{"formula": "PbTiGeO5", "sg": "C2/c", "xc": "hybrid DFT (HSE06)", "average distance from the Pb site to its 7 nearest neighbors [Å]": 2.583}